Simulation summary

[HISS + transition-state theory with a kT/h prefactor] three-Ga-backed N dangling-bond trap near SiO2 on polar-face GaN, 0.8 Å into the GaN from interface 2, the N face, (000-1), of GaN against SiO2, total charge 0, reaction: N• + H2 → N-H + H (remark: one path at one site in one model; a higher saddle may be missing; not checked against measurements): log10 of the zero-point-corrected forward rate per second (at 125 °C) = 4.3, log10 of the zero-point-corrected forward rate per second (at 400 °C) = 8.0, log10 of the zero-point-corrected reverse rate per second (at 125 °C) = -1.4, log10 of the zero-point-corrected reverse rate per second (at 400 °C) = 4.6
[r2SCAN meta-GGA] amorphous indium gallium zinc oxide with an atomic ratio of In:Ga:Zn = 1:3:6, O atom (bonded to 1 In and 2 Zn; to 1 In and 3 Zn without the defect; 3.48 Å from the defect) at an O vacancy holding two H (charge +2; as one H on metal and a hydroxyl; the missing O was bonded to 1 In, 1 Ga and 2 Zn; nearest metals Ga at 1.9 Å, Zn at 2.0 Å, Zn at 2.2 Å, In at 3.1 Å and Ga at 3.5 Å) (remark: such values missed their lab check; a learned potential made the glass; the sign means little, as η is near 1): quadrupole coupling C_Q of ¹⁷O = -4.72 MHz, field-gradient asymmetry η = 1
[r2SCAN meta-GGA] amorphous Ga-Zn oxide (Ga:Zn = 2:1), O atom (bonded to 3 Ga; 2.64 Å from the defect) at an O vacancy holding one H (charge +1; as H on metal; the missing O was bonded to 3 Ga; nearest metals Ga at 1.8 Å, Ga at 2.0 Å, Ga at 2.3 Å, Ga at 3.3 Å and Zn at 3.4 Å) (remark: such values missed their lab check; a learned potential made the glass): quadrupole coupling C_Q of ¹⁷O = 6.18 MHz, field-gradient asymmetry η = 0.25
[HSE06 hybrid DFT] diamond cubic Si, hafnium interstitial (Hf(i)), charge +1, spin 3/2, about Td symmetry, nucleus: Si with 4 Si at 2.32 to 2.46 Å and 1 Hf at 2.52 Å, 2.52 Å from the atom with the most spin, mean of 4 alike (remark: the isotropic part lacks core polarization): isotropic ²⁹Si hyperfine coupling a = -6.93 MHz, axial ²⁹Si hyperfine coupling b (A∥ = a + 2b) = -0.94 MHz
[r2SCAN meta-GGA] amorphous indium gallium zinc oxide with an atomic ratio of In:Ga:Zn = 1:1:2, O atom (bonded to 2 In and 1 Zn; 2.66 Å from the defect) at interstitial H (charge -1; as H on metal; nearest metals Zn at 1.7 Å, In at 1.9 Å, Zn at 2.3 Å, Zn at 2.9 Å and Ga at 3.1 Å) (remark: such values missed their lab check; a learned potential made the glass; usually not the lowest form at this charge; includes a lasting rearrangement of the glass): quadrupole coupling C_Q of ¹⁷O = 4.46 MHz, field-gradient asymmetry η = 0.36
[r²SCAN+rVV10] Ba-doped SrTiO3 perovskite (3 Ba replacing Sr per 4 f.u.), lowest arrangement found, (110) film at -2% biaxial strain, space group Pmm2 (remark: not checked against measurements; for one orientation of the dopants): effective coordination number of Sr = 11.7, largest displacement of Sr from its ideal site = 0.12 Å, mean bond length of Ti = 1.948 Å, shortest bond of Ti = 1.873 Å, effective coordination number of Ti = 5.6, largest displacement of Ti from its ideal site = 0.15 Å
[r²SCAN ΔSCF on r²SCAN+rVV10 geometries] bare Rh(111), O atom (bonded to S, and to Rh of the surface) of intact adsorbed SO2, coverage 1.01 per nm²: core-level O 1s binding energy (from the Fermi level, calibrated to one measured line) = 530.14 eV
[r²SCAN+rVV10] fully passivated Ge(100)-2×1 with one OH on each dimer atom along one side of the row and one H on each along the other, band of the antisymmetric deformation of CH3 bonded to C (mixed with the scissor of CH2 bonded to C and N; 6 modes per cell) at the reacting site after the step O-H* + Hf(NEtMe)4 → O-Hf(NEtMe)3* + HNEtMe, slab model with a cell area of 1.3 nm² (remark: the product may have lower forms): harmonic wavenumber of the band's lowest mode = 1465 cm-1, harmonic wavenumber of the band's highest mode = 1480 cm-1